DFT results

Compound; Space group; Theory; Remark; Al5Sb3Se3–Ga5Sb3Se3 mixing energy (Pmm2 endmembers as reference) [meV/atom]
Al2Ga3Sb3Se3; Pmm2; HSE06; doubtful: it includes the strain energy of another functional's geometry; 19.51